{"formula": "La₆SbPSe₄", "sg": "C2/m", "xc": "r2SCAN+D4", "remark": "doubtful: it includes the strain energy of another functional's geometry", "formation energy [eV per atom]": -2.09}